Formula & Space group & Method & Net magnetic moment [μB/atom] \\
\hline
Sc3Hf6Ir6PdPt2Bi3Sb6 & P3m1 & r2SCAN meta-GGA & 0.00 \\